silver (Ag) (Fm-3m, cubic), (001) in-plane biaxial strain of -0.75%; DFT (r2SCAN); (ρλ)_ab: 8.461 10⁻¹⁶ Ω m²; product of resistivity and electron mean free path along the c direction: 8.415 10⁻¹⁶ Ω m²; total energy per atom referenced to zero strain: 0.355 meV per atom; mean in-plane stress σ_∥ (positive = tensile): -0.530 GPa
berndtite (tin disulfide) (P-3m1, trigonal), (0001) in-plane biaxial strain of -2%; r2SCAN+D3(BJ); CBM effective mass: 0.42 mₑ
titanium trialuminide (TiAl3) (P4/mmm, tetragonal); DFT (LDA) (remark: doubtful); Fermi-surface average of v_F: 3.757 10⁵ m/s
Ba1 K3 (Fm-3m, cubic); DFT-PBEsol (remark: doubtful); ⟨d_NN⟩: 4.452 Å; unit-cell parameter a: 10.28 Å; average bond length from K to its 8 closest atoms: 4.452 Å; average bond length from Ba to its 8 closest atoms: 4.452 Å